DFT results

Formula & Case & Theory & Remark & Result \\
\hline
amorphous In-Ga-O with In:Ga = 1:2 & O atom (neighbours Ga at 1.80 Å (which has 4 O), Ga at 1.87 Å (5 O), In at 2.19 Å (6 O); 2.49 Å from the defect) at an O vacancy (charge +2; the missing O was bonded to 2 In and 2 Ga; nearest metals In at 2.1 Å, Ga at 2.4 Å, Ga at 2.5 Å, In at 2.5 Å and Ga at 3.6 Å) & HSE06 on r2SCAN geometries & such values missed their lab check; a learned potential made the glass & oxygen-17 quadrupolar coupling C_Q 6.92 MHz; asymmetry parameter η of the electric field gradient tensor 0.63 \\
melt-quenched amorphous InGaZnO₄ (quench rate 270 K/ps) & O atom (bonded to 2 In and 2 Zn at 1.91 to 2.34 Å), sample 5, generated by quenching, no defect introduced & HSE06 on r2SCAN geometries & such values missed their lab check; a learned potential made the glass & oxygen-17 quadrupolar coupling C_Q 3.95 MHz \\
amorphous In-Zn-O with In:Zn = 1:3 & O atom (bonded to 2 In and 2 Zn; to 2 In and 1 Zn without the defect; 3.79 Å from the defect) at an O vacancy holding one H (charge -1; as H on metal; the missing O was bonded to 4 Zn; nearest metals Zn at 1.3 Å, Zn at 1.7 Å, Zn at 1.7 Å, Zn at 2.8 Å and In at 3.3 Å) & DFT-r2SCAN & such values missed their lab check; a learned potential made the glass; it may ionize in a larger cell; metals trap two of the electrons, and in HSE06 such forms are almost never as stable as charge +1; includes a lasting rearrangement of the glass & oxygen-17 quadrupolar coupling C_Q 3.57 MHz; asymmetry parameter η of the electric field gradient tensor 0.55 \\
amorphous mixed oxide of indium, gallium and zinc in the atomic proportions 1:4:1 & O atom (bonded to 1 In and 2 Ga; 3.48 Å from the defect) at an O vacancy holding one H (charge +1; as H on metal; the missing O was bonded to 1 In and 2 Ga; nearest metals Ga at 1.9 Å, In at 2.5 Å, Ga at 2.9 Å, Ga at 2.9 Å and Ga at 3.3 Å) & DFT-r2SCAN & such values missed their lab check; a learned potential made the glass & oxygen-17 quadrupolar coupling C_Q 3.80 MHz; asymmetry parameter η of the electric field gradient tensor 0.58 \\
amorphous In-Ga oxide (In:Ga = 2:1) & O atom (bonded to 2 In and 1 Ga; 2.52 Å from the defect) at interstitial H (charge -1; as H on metal; nearest metals Ga at 1.8 Å, In at 1.8 Å, In at 2.9 Å, Ga at 3.0 Å and Ga at 3.3 Å) & DFT-r2SCAN & such values missed their lab check; a learned potential made the glass; usually not the lowest form at this charge & oxygen-17 quadrupolar coupling C_Q 4.85 MHz; asymmetry parameter η of the electric field gradient tensor 0.26 \\
amorphous mixed oxide of indium, gallium and zinc in the atomic proportions 4:1:1 & O atom (bonded to 2 Ga and 1 Zn at 1.88 to 1.92 Å), sample 3, generated by quenching, no defect introduced & HSE06 on r2SCAN geometries & such values missed their lab check; a learned potential made the glass & oxygen-17 quadrupolar coupling C_Q 3.64 MHz \\
amorphous In-Ga oxide (In:Ga = 3:1) & O atom (bonded to 3 In at 2.14 to 2.18 Å), defect-free, quenched sample 2 & LAK on r2SCAN geometries & such values missed their lab check; a learned potential made the glass; the sign means little, as η is near 1 & oxygen-17 quadrupolar coupling C_Q -3.46 MHz \\
amorphous In-Ga-Zn oxide (In:Ga:Zn = 1:3:6) & O atom (bonded to 1 Ga and 2 Zn at 1.82 to 1.94 Å), defect-free, quenched sample 4 & HSE06 on r2SCAN geometries & such values missed their lab check; a learned potential made the glass & oxygen-17 quadrupolar coupling C_Q 4.81 MHz \\
amorphous In-Zn-O with In:Zn = 1:1 & O atom (bonded to 3 In and 1 Zn; 3.01 Å from the defect) at an O vacancy (charge 0; the missing O was bonded to 3 In and 1 Zn; nearest metals Zn at 1.9 Å, In at 2.1 Å, In at 2.2 Å, In at 2.7 Å and Zn at 3.3 Å) & DFT-r2SCAN & such values missed their lab check; a learned potential made the glass; the structure isn't a minimum in HSE06; it may ionize in a larger cell & oxygen-17 quadrupolar coupling C_Q -2.30 MHz; asymmetry parameter η of the electric field gradient tensor 0.83 \\
amorphous In-Ga-O with In:Ga = 1:1 & O atom (bonded to 1 In and 2 Ga; 2.90 Å from the defect) at an O vacancy (charge 0; the missing O was bonded to 2 In and 1 Ga; nearest metals Ga at 1.7 Å, In at 1.9 Å, In at 2.0 Å, Ga at 3.7 Å and In at 3.7 Å) & HSE06 on r2SCAN geometries & such values missed their lab check; a learned potential made the glass; the structure isn't a minimum in HSE06 & oxygen-17 quadrupolar coupling C_Q 5.91 MHz \\
amorphous mixed oxide of indium, gallium and zinc in the atomic proportions 3:2:1 & O atom (bonded to 2 In and 1 Ga; 3.68 Å from the defect) at interstitial H (charge +1; as a hydroxyl; nearest metals In at 2.5 Å, In at 2.7 Å, In at 2.7 Å, In at 2.9 Å and Ga at 2.9 Å) & HSE06 on r2SCAN geometries & such values missed their lab check; a learned potential made the glass & oxygen-17 quadrupolar coupling C_Q 6.03 MHz \\
amorphous In-Zn-O with In:Zn = 1:2 & O atom (bonded to 1 In and 3 Zn at 1.88 to 2.08 Å), sample 2, generated by quenching, no defect introduced & LAK on r2SCAN geometries & such values missed their lab check; a learned potential made the glass & oxygen-17 quadrupolar coupling C_Q -3.21 MHz \\
amorphous In2O3 & O atom (bonded to 4 In at 2.06 to 2.18 Å), defect-free, quenched sample 2 & LAK on r2SCAN geometries & such values missed their lab check; a learned potential made the glass & oxygen-17 quadrupolar coupling C_Q 1.48 MHz \\
amorphous In-Ga-Zn oxide (In:Ga:Zn = 3:1:2) & O atom (bonded to 4 In; 2.94 Å from the defect) at an O vacancy (charge 0; the missing O was bonded to 2 In and 1 Ga; nearest metals In at 1.7 Å, In at 1.9 Å, Ga at 2.3 Å, In at 3.3 Å and In at 3.7 Å) & LAK on r2SCAN geometries & such values missed their lab check; a learned potential made the glass; it may ionize in a larger cell; the sign means little, as η is near 1 & oxygen-17 quadrupolar coupling C_Q -1.84 MHz \\
amorphous mixed oxide of indium, gallium and zinc in the atomic proportions 1:3:2 & O atom (bonded to 1 In, 1 Ga and 1 Zn; 2.95 Å from the defect) at an O vacancy holding one H (charge -1; as H on metal; the missing O was bonded to 2 In and 1 Ga; nearest metals Ga at 1.8 Å, In at 1.8 Å, In at 2.0 Å, Ga at 3.2 Å and Ga at 3.2 Å) & HSE06 on r2SCAN geometries & such values missed their lab check; a learned potential made the glass; it may ionize in a larger cell; metals trap two of the electrons, and in HSE06 such forms are almost never as stable as charge +1 & oxygen-17 quadrupolar coupling C_Q 4.81 MHz \\
amorphous In-Zn-O with In:Zn = 1:5 & O atom (bonded to 4 Zn; 2.78 Å from the defect) at interstitial H (charge -1; as H on metal; nearest metals Zn at 1.6 Å, Zn at 1.7 Å, Zn at 2.4 Å, Zn at 2.6 Å and Zn at 3.1 Å) & DFT-r2SCAN & such values missed their lab check; a learned potential made the glass; usually not the lowest form at this charge & oxygen-17 quadrupolar coupling C_Q 1.01 MHz; asymmetry parameter η of the electric field gradient tensor 0.36 \\
amorphous In-Ga-Zn oxide (In:Ga:Zn = 3:1:1) & O atom (bonded to 2 In, 1 Ga and 1 Zn; 2.64 Å from the defect) at an O vacancy holding one H (charge +1; as H on metal; the missing O was bonded to 3 In and 1 Ga; nearest metals Ga at 1.7 Å, In at 2.3 Å, In at 2.6 Å, In at 2.7 Å and In at 3.3 Å) & DFT-r2SCAN & such values missed their lab check; a learned potential made the glass; the sign means little, as η is near 1 & oxygen-17 quadrupolar coupling C_Q 1.23 MHz; asymmetry parameter η of the electric field gradient tensor 0.97 \\
amorphous mixed oxide of indium, gallium and zinc in the atomic proportions 2:1:1 & O atom (bonded to 4 In; 2.77 Å from the defect) at an O vacancy (charge +2; the missing O was bonded to 1 In and 2 Ga; nearest metals Ga at 2.3 Å, In at 2.5 Å, Ga at 2.6 Å, In at 3.1 Å and In at 3.6 Å) & LAK on r2SCAN geometries & such values missed their lab check; a learned potential made the glass & oxygen-17 quadrupolar coupling C_Q -1.66 MHz \\
amorphous mixed oxide of indium, gallium and zinc in the atomic proportions 5:1:3 & O atom (bonded to 2 In, 1 Ga and 1 Zn; 3.03 Å from the defect) at an O vacancy (charge 0; the missing O was bonded to 2 In, 1 Ga and 1 Zn; nearest metals Ga at 1.7 Å, Zn at 1.7 Å, In at 2.5 Å, In at 3.0 Å and Ga at 3.5 Å) & HSE06 on r2SCAN geometries & such values missed their lab check; a learned potential made the glass & oxygen-17 quadrupolar coupling C_Q 2.00 MHz \\
amorphous mixed oxide of indium, gallium and zinc in the atomic proportions 1:2:1 & O atom (bonded to 1 In and 2 Ga at 1.90 to 2.06 Å), sample 2, generated by quenching, no defect introduced & r2SCAN with semicore states & such values missed their lab check; a learned potential made the glass & oxygen-17 quadrupolar coupling C_Q 4.58 MHz \\
amorphous In-Ga-Zn oxide (In:Ga:Zn = 4:2:3) & O atom (neighbours Ga at 1.93 Å (which has 3 O), In at 2.07 Å (4 O), In at 2.09 Å (5 O), Zn at 2.21 Å (5 O); 2.95 Å from the defect) at an O vacancy holding one H (charge +1; as H on metal; the missing O was bonded to 1 In, 1 Ga and 1 Zn; nearest metals Ga at 1.9 Å, Zn at 2.3 Å, In at 2.6 Å, Zn at 3.0 Å and In at 3.5 Å) & LAK on r2SCAN geometries & such values missed their lab check; a learned potential made the glass & oxygen-17 quadrupolar coupling C_Q 3.27 MHz; asymmetry parameter η of the electric field gradient tensor 0.34 \\
amorphous Ga-Zn oxide (Ga:Zn = 2:1) & O atom (bonded to 2 Ga and 1 Zn at 1.85 to 1.96 Å), defect-free, quenched sample 2 & HSE06 on r2SCAN geometries & such values missed their lab check; a learned potential made the glass & oxygen-17 quadrupolar coupling C_Q 5.90 MHz \\
amorphous mixed oxide of indium, gallium and zinc in the atomic proportions 2:2:1 & O atom (bonded to 2 In and 2 Ga at 1.90 to 2.28 Å), sample 6, generated by quenching, no defect introduced & r2SCAN with semicore states & such values missed their lab check; a learned potential made the glass & oxygen-17 quadrupolar coupling C_Q 2.78 MHz \\
amorphous In-Ga-Zn oxide (In:Ga:Zn = 1:1:4) & O atom (neighbours Ga at 1.88 Å (which has 3 O), Zn at 1.95 Å (4 O), Zn at 2.01 Å (4 O), In at 2.39 Å (5 O); 2.67 Å from the defect) at an O vacancy holding one H (charge -1; as H on metal; the missing O was bonded to 1 In, 1 Ga and 1 Zn; nearest metals Ga at 2.0 Å, In at 2.1 Å, Zn at 2.4 Å, In at 3.2 Å and Zn at 3.5 Å) & DFT-r2SCAN & such values missed their lab check; a learned potential made the glass; it may ionize in a larger cell; metals trap two of the electrons, and in HSE06 such forms are almost never as stable as charge +1 & oxygen-17 quadrupolar coupling C_Q -2.24 MHz; asymmetry parameter η of the electric field gradient tensor 0.18 \\